## a shorted capacitor of wurtzite Zn0.67Mg0.33O (0001) between W(110) electrodes, 8 cation planes thick, ordered alloy with zigzag chains of the rarer cation, bcc W strained to fit the film, single domain, at the interface that the polarization points away from
r²SCAN+rVV10 results
remark: not checked against measurements; the electrode is strained by up to 5.7%; an interface reacted
areal density of contacts from the film's O to the electrode's W: 22.0 per nm²
shortest length of contacts from the film's O to the electrode's W: 2.05 Å
mean length of contacts from the film's O to the electrode's W: 2.19 Å
areal density of contacts from the film's Zn to the electrode's W: 20.8 per nm²
shortest length of contacts from the film's Zn to the electrode's W: 2.66 Å
mean length of contacts from the film's Zn to the electrode's W: 3.05 Å